DFT results

At the HSE06 level, Nb3Mn8Ir [P3m1] shows a mean density of states in a window of roughly ±0.4 eV centred on EF of 0.783 states/eV per atom. According to r2SCAN+rVV10, the (100) surface plane of MnAl3 [P4_2/mnm] (9.3 Å film) has a mean density of states in a window of roughly ±0.2 eV centred on EF of 0.493 states/eV per atom, a spin polarization ratio near the Fermi energy of 18.79 % and a highest spin moment of any atom of 3.837 μ_B. According to rev-vdW-DF2, NbB3 [C2/c] has an E_form of -0.50 eV/atom. According to PBEsol, a neutral O vacancy (VO) (site 6 of 6) in Ca4SmB3O10 [Cm] (36-atom cell, from the pure elements) has an E_form of 6.06 eV. At the PBEsol level, MoWFe6Si4 [I4/mmm] shows a V/N of 11.1 Å³/atom. At the PBEsol level, La2Au4ZnGa3 [C222] shows a mean density of states in a window of roughly ±0.4 eV centred on EF of 0.565 states/eV per atom. At the r2SCAN+SOC level, TaMo8 [I4/mmm] shows a V/N of 15.9 Å³/atom. At the r2SCAN+D3(BJ) level, a neutral Sn interstitial in CaSn2S5 [Pmmn] (32-atom cell, from the pure elements) shows an E_form of 0.11 eV. According to PET-OMat-S (machine-learned potential), Fe2Co [P-3m1] has an isotropic shear modulus μ (Hill approximation) of 86.94 GPa, a Hill Young's modulus EH of 223.2 GPa, a stiffness matrix element C11 of 305.2 GPa, a stiffness matrix element C12 of 112.5 GPa, a stiffness matrix element C13 of 99.31 GPa and a stiffness matrix element C33 of 314.3 GPa. According to HSE06, the (100) surface plane of LaNi9In2 [P4/mbm] (12.3 Å film) (remark: doubtful) has a workfunction of 3.98 eV. At the MS0 level, a neutral Zn antisite on the Cd site (ZnCd) (site 2 of 4) in MgCd4Zn3O8 [P3m1] (48-atom cell, from the pure elements) (remark: doubtful: it includes the strain energy of another functional's geometry) shows an E_form of -1.15 eV. According to PBEsol+D3(BJ), Ba4SeTe3 [Cmmm] has an isotropic shear modulus μ (Hill approximation) of 20.51 GPa, a Hill Young's modulus EH of 52.01 GPa, a VRH Poisson's ratio of 0.268, a longitudinal sound velocity vl (polycrystalline) of 3.453 km/s, a polycrystalline transverse sound velocity of 1.944 km/s and a Debye temperature from elastic constants of 190.4 K. At the PBEsol level, the (101) surface plane of Fe2AgAl3 [P4/mmm] (10.9 Å film) shows a mean density of states in a window of roughly ±0.2 eV centred on EF of 0.613 states/eV per atom, a spin polarization ratio near the Fermi energy of -2.91 % and a highest spin moment of any atom of 2.271 μ_B. At the PBEsol level, the (11-20) surface plane of AuCoO2 [R-3m] (10.0 Å film) (remark: doubtful) shows a workfunction of 4.85 eV. At the LDA level, Zn on the Cu site (ZnCu) in Cu2HgSnS2Te2 [C2] (1 in 8) (remark: doubtful: it includes the strain energy of another functional's geometry) shows a ΔE_sub of -0.22 eV. According to HSE06, Al on the Ge site (AlGe) (site 1 of 11) in Sn2Ge11Si3 [Pm] (9.09% Al) has a theoretical ε(lowest unoccupied) − ε(highest occupied) of 0.000 eV.